Simulation summary

According to r²SCAN, an O atom (bonded to 2 Ga and 2 Zn; 4.00 Å from the defect) at interstitial H (charge -1; as H on metal; nearest metals In at 1.8 Å, In at 1.8 Å, Ga at 2.7 Å, Ga at 3.1 Å and In at 3.2 Å) in am-InGaZnO₄ (remark: such values missed their lab check; a learned potential made the glass; usually not the lowest form at this charge) has an oxygen-17 quadrupolar coupling C_Q of 2.98 MHz and an electric field gradient asymmetry parameter of 0.44. According to HSE06, the polar Pca2₁ phase of HfO₂ with 3.12 cat.% Gd and F on 1.56% of anion sites (σ = 0, Hf₃₁GdO₆₃F SQS (one configuration), monodomain, direction 1 = longest axis, direction 3 = +P defined from the fluorite structure) (remark: not checked against measurements) has an elastic modulus C11 of 371 GPa, an elastic modulus C22 of 416 GPa, an elastic modulus C33 of 407 GPa, an elastic modulus C23 of 133 GPa, an elastic modulus C13 of 105 GPa and an elastic modulus C12 of 142 GPa. According to r2SCAN+rVV10, polar orthorhombic (Pca21) Hf0.5Zr0.5O2 with Y on 6.25% of the cation sites, compensating vacancies on 1.56% of the O sites and uncompensated vacancies on 1.56% of the O sites (stress-free, one quasi-random Hf15Zr15Y2O62 cell) (remark: not checked against measurements) has a calculated band gap E_g (counting any defect levels) of 1.39 eV. At the r2SCAN-D4//ωB97X-D3(BJ) level, fragmentation of a free Pb(OH) molecule into Pb⁺ + OH⁻ by inelastic electron scattering (remark: not checked against measurements) shows a thermodynamic energy threshold E_thr at 0 K of 8.33 eV. According to optB88-vdW//rev-vdW-DF2, CH₃NH₂ adsorbed on the Al/Sc-terminated Al₃Sc(111) surface (remark: the same calculation in rev-vdW-DF2 missed its lab check) has a ΔE_ads (negative for stable adsorption) of -1.19 eV and a formation energy relative to CH₄(g), NH₃(g) and H₂(g) of -0.16 eV. According to LC-ωPBE-D3(BJ)/SMD//B3LYP-D4, the aqueous cleavage of the Si-Si bond of Si(SiH3)F2-SiH3 (a cluster model of silicon) by OH⁻ (3 further explicit waters, etchant at 1 mol/L, associative path) (remark: this method missed its lab check) has a largest free energy barrier at 25 °C measured from the reactants or any preceding minimum of 59.8 kJ/mol and a log10 k (Eyring, per bond, k in s⁻¹, 25 °C, 1 M etchant) of 2.3. According to r2SCAN+rVV10, pseudomorphic Fe on TiN(111) with a full monolayer of O on the next N sites (remark: this method missed its lab check on wetting; an idealized termination) has a formation energy per atom of monolayer 1 relative to the unstrained bulk metal (negative = wetting) of 1.62 eV, a formation energy per atom of monolayer 2 relative to the unstrained bulk metal of 0.01 eV, a formation energy per atom of monolayer 3 relative to the unstrained bulk metal of 0.57 eV, a formation energy of the first monolayer per unit area, from the bulk metal and the bare substrate of 3.36 J m⁻² and a mean adatom binding energy in the first ML, gas-phase atom reference (positive = bound) of 3.26 eV. At the r²SCAN level, a Ga atom (bonded to 5 O; 2.75 Å from the defect) at an O vacancy holding one H (charge -1; as H on metal; the missing O was bonded to 3 Ga; nearest metals Ga at 1.5 Å, Ga at 1.7 Å, Ga at 2.1 Å, Ga at 3.2 Å and Ga at 3.4 Å) in amorphous gallium zinc oxide with an atomic Ga:Zn ratio of 5:1 (remark: such values missed their lab check; a learned potential made the glass; metals trap two of the electrons, and in HSE06 such forms are almost never as stable as charge +1) shows a ⁷¹Ga C_Q of 19.0 MHz and an electric field gradient asymmetry parameter of 0.27. At the r2SCAN+rVV10 level, a full inhibitor layer of trimethylamine (bound by NMe3 → C3H8N* + ½ H2) on bare copper(111) (in-plane cell area 1.48 nm², areal density of 2.7 molecules/nm²) (remark: this method missed its lab check on layers' densities and losses; the full layer is unfavourable at 200 °C and 100 Pa; this layer may not form) shows an average reaction energy per molecule of 0.08 eV and a ΔE_r of re-attaching the weakest-held molecule of 0.30 eV. At the LC-ωPBE-D3(BJ)/SMD//B3LYP-D4 level, hydrolysis of the Ge–O bond of Ge(OH)₃-OSi(OH)₃ (a cluster model of SiGe oxide) in aqueous solution (alt. to lowest path found, associative mechanism, pure H₂O, 3 additional explicit H₂O) (remark: this method missed its lab check) shows a largest free energy barrier at 25 °C measured from the reactants or any preceding minimum of 52.8 kJ/mol. At the rev-vdW-DF2 level, gaseous Hf2(C6H15NSi)2(NMe2)4 (C6H15NSi has SMILES CC(C)(C)[Si](C)(C)[N-2]) (from the crystal with space group P21/c, 2 formula units per primitive cell) shows a permanent electric dipole moment (μ) of 0.00 D, a mean bond length ⟨d(Hf–N)⟩ of 2.047 Å and a mean bridged Hf-Hf distance of 3.045 Å. According to PBE0-D3(BJ)/SMD//B3LYP-D4, the aqueous cleavage of the Si-O bond of Si(OH)2-O in the ring Si(OH)2O(SiH2O)2 (a cluster model of strained SiO2) by water (helped by H3PO4) (associative pathway, 3 additional explicit waters, etchant concentration 1 mol/L) (remark: this method missed its lab check; the change with temperature is unreliable) has a log10 k (Eyring, per bond, k in s⁻¹, 80 °C, 1 M etchant) of 0.1 and a log10 k (Eyring, per bond, k in s⁻¹, 160 °C, 1 M etchant) of 0.2. At the r²SCAN level, the Σ49 (853)[-111] symmetric tilt grain boundary in bcc Mo (remark: this method missed its lab check) shows a grain boundary formation energy of 1.956 J m⁻² and an excess volume per unit interface area of 0.23 Å. At the r2SCAN+rVV10 level, La-doped monoclinic HfO₂ (P21/c) with La on 6.25% of cation sites and charge-compensating vacancies on 1.56% of O sites (epitaxial constraint: polar phase (001), biaxial strain -1%, orientation of lowest energy for this phase, 1 SQS, Hf₃₀La₂O₆₃) shows a mean net Bader charge of La of 2.13 e, a mean net Bader charge of Hf of 2.71 e and a mean net Bader charge of O of -1.36 e. According to ωB97X-D3(BJ), the transition state of the gas-phase abstraction Al(CH3CH(CH3)O)(CH3)2 + CH3 → Al(CH3CH(CH3)O)(CH2)(CH3) + CH4 (on the doublet potential energy surface) has an imaginary frequency magnitude of 1703 cm-1, a net Hirshfeld charge on the first reactant moiety of 0.00 e and a fragment spin population of reactant 1 of 0.47. According to rev-vdW-DF2, the cleavage of cyclo[C(CH₂CH₃)(SiCl₃)CHCHCHCH]* into (EtCp)* and SiCl₃* on the Ru/Si-terminated (110) facet of RuSi (structure type CsCl) (remark: this method missed its lab check; a much lower path may exist) has an E_TS − E_IS, with the adsorbed reactant as initial state of 1.31 eV and an E_TS relative to the gas-phase reactant of 0.31 eV.